Computed values

Chinese purple (BaCuSi$_{2}$O$_{6}$) [I4$_{1}$/acd] by HSE06 => calculated least direct gap 4.25 eV
Cu$_{3}$TiBr$_{2}$F$_{6}$ [C2/m] by HSE06 => calculated least direct gap 0.62 eV
Rb$_{2}$CaHg$_{2}$Se$_{4}$ [C2/m] by HSE06 => calculated least direct gap 1.76 eV, calculated band gap with spin-orbit coupling 1.63 eV, calculated least direct gap with spin-orbit coupling 1.63 eV
RbCd4P3 [R-3m] by HSE06 => calculated least direct gap 0.60 eV, calculated band gap with spin-orbit coupling 0.57 eV, calculated least direct gap with spin-orbit coupling 0.57 eV